arsenic substituting for a threefold-coordinated silicon atom bonded to three nitrogen atoms close to the interface of SiO2 on Si3N4, 2.0 Å from interface 1 on the amorphous Si3N4 side / HISS (remark: one site in one model; a metastable level in HSE06; the glass itself may hold the carrier; the same calculation in HSE06 missed its lab check) / transition level above valence band of amorphous Si3N4 (0/-1) 5.27 eV